Calculated properties

Q: What does r2SCAN give for a (100)-oriented orthorhombic ZrMoGe surface [No. 62] (3.5 Å thick film)?
A: The average DOS within approximately ±0.2 eV of the Fermi level is 0.903 states/eV per atom.

Q: What does r2SCAN give for the (11-20) surface of NiAuSnSb [P3m1] (6.2 Å film)?
A: The average DOS within approximately ±0.2 eV of the Fermi level is 0.639 states/eV per atom.

Q: What does HISS give for hexagonal La$_{3}$ZnAl$_{3}$Si$_{2}$ [No. 189]?
A: The average DOS within approximately ±0.2 eV of the Fermi level is 0.267 states/eV per atom.

Task: estimate the PBEsol result for a (10$\bar{1}$0)-oriented rhombohedral SrAu$_{6}$Si surface [No. 166] (3.9 Å thick film).
Answer: average DOS within approximately ±0.2 eV of the Fermi level 0.267 states/eV per atom

Task: estimate the r2SCAN result for the (100) surface of LaPtRhGe2 [P4/nmm] (6.4 Å film).
Answer: average DOS within approximately ±0.2 eV of the Fermi level 0.698 states/eV per atom

Q: What does LDA give for a (10$\bar{1}$0)-oriented trigonal TiPd$_{7}$Cu$_{4}$ surface [No. 164] (3.7 Å thick film)?
A: The average DOS within approximately ±0.2 eV of the Fermi level is 0.793 states/eV per atom.

Q: What does r2SCAN give for orthorhombic CrIr$_{2}$Rh [No. 40]?
A: The average DOS within approximately ±0.2 eV of the Fermi level is 0.890 states/eV per atom, the spin polarization near the Fermi level is 24.48 % and the maximum spin magnetic moment on a single atom is 2.369 Bohr magnetons.

Q: What does r2SCAN give for a (110)-oriented tetragonal Fe$_{4}$Pt$_{5}$ surface [No. 139] (5.7 Å thick film)?
A: The average DOS within approximately ±0.2 eV of the Fermi level is 0.683 states/eV per atom, the spin polarization near the Fermi level is -44.24 % and the maximum spin magnetic moment on a single atom is 3.460 Bohr magnetons.

Q: What does optB88-vdW give for a (110) film of Zr$_{2}$TiCu (thickness ≈ 11 Å)?
A: The average DOS within approximately ±0.2 eV of the Fermi level is 1.266 states/eV per atom.

Q: What does PBEsol give for the (010) surface of Ti4In [Immm] (3.9 Å film)?
A: The average DOS within approximately ±0.2 eV of the Fermi level is 1.385 states/eV per atom.

Task: estimate the r2SCAN+rVV10 result for orthorhombic Cu$_{2}$ZnAl$_{2}$ [No. 59].
Answer: average DOS within approximately ±0.2 eV of the Fermi level 0.220 states/eV per atom

Task: estimate the PBEsol result for a (001)-oriented orthorhombic Si$_{3}$C surface [No. 63] (6.6 Å thick film).
Answer: average DOS within approximately ±0.2 eV of the Fermi level 0.476 states/eV per atom